DFT results

r2SCAN molecular dynamics run on uncovered Pt(111) substrate, one impact of a neutral 4 eV Xe atom, incident at 45° from the normal, on a line that passes 1.71 Å from Pt at the top and 0.47 Å from Pt at the top, slab at 0 K, depths below the host's highest atom, negative above it (remark: one trajectory, not a mean) finished: gain in potential energy (at 472.2 fs) = 0.59 eV
RPBE on rescaled rev-vdW-DF2 geometries run on O in place of one Ni atom 5.2 Å below the ferromagnetic Ni(100) surface, O relaxes off the site (remark: the same calculation in rev-vdW-DF2 missed its lab check on pure metals) finished: substitution energy (O taken from gaseous H2O minus H2, Ni returned to ferromagnetic solid Ni) = 3.30 eV
HSE06 on r2SCAN geometries run on cubic beryllium selenide (BeSe) (space group No. 216), hexagonal stacking band of 4 layers on (111), both faces together, repeated every 57 Å (remark: not checked against measurements; a shift away from the gap comes only from the repetition) finished: calculated band gap narrowing = 0.003 eV, valence band edge relative to the perfect crystal's = 0.041 eV, conduction band edge relative to the perfect crystal's = 0.038 eV
r2SCAN+rVV10 run on hydroxylated α-Al2O3(0001), with 15.3 bridging OH per nm², reaction O-H* + AlEt3 → O-AlEt2* + C2H6 (first ligand exchange), 1.37 nm² cell finished: zero-point correction to the activation barrier (from the adsorbed state) = -0.10 eV, zero-point correction to the transition-state energy (relative to the separated reactants) = -0.09 eV, zero-point correction to the adsorption energy before reaction = 0.00 eV, zero-point correction to the reaction energy (from the separated reactants to the separated products) = 0.03 eV